Crystal, Space group, Case, Method, Remark, Result
SnSi₄, C2/m, -, r²SCAN, without LO-TO splitting, highest zone-center phonon 495 cm⁻¹
V₅W₃, Cmmm, -, WC, -, density of states within about 0.2 eV of the Fermi level 1.131 states/eV per atom
Sc₂ZnSnO₆, R3, +1% strain applied along the [0001] axis, GGA-PBEsol, without LO-TO splitting, highest zone-center phonon 631 cm⁻¹
Ga₂InN₂Sb, Cm, -, LDA, -, volume 17 Å³ per atom
Cd₄SSeTe₂, P4̄2m, sheared by +6.75% between the [001] and [100] axes, PBE0, -, calculated smallest direct gap 1.727 eV
KAgTl2O2, Cm, -, r²SCAN, -, lowest optical phonon at the zone centre (negative if imaginary) 38.51 cm⁻¹; mean electronic relative permittivity 6.929; long-wavelength refractive index (mean over directions) 2.632
aluminum monoxycarbide, P4̄m2, -, r²SCAN, -, formation energy -1.5 eV per atom
CoNiW₂As₄, P3̄m1, lattice parameters set to CoNiW₂P₄ values, SevenNet-l3i5 (machine-learned potential), -, lowest optical phonon at the zone centre (negative if imaginary) 90.97 cm⁻¹
Cr2FeAl, Pmmm, -1.2% biaxial strain in the (001) plane, SCAN+rVV10, doubtful, volume 12 Å³ per atom
V₃PtS₃Se₅, P3m1, -, r²SCAN, -, magnetic moment 0.3 μB per atom
NbAu₃, P4/nmm, -, GGA-PBEsol, without LO-TO splitting, highest zone-center phonon 175 cm⁻¹
cubic Laves phase NbCo₂, -, "+3% strain along [111], no Poisson relaxation", SevenNet-0 (machine-learned potential), -, lowest optical phonon at the zone centre (negative if imaginary) 29.90 cm⁻¹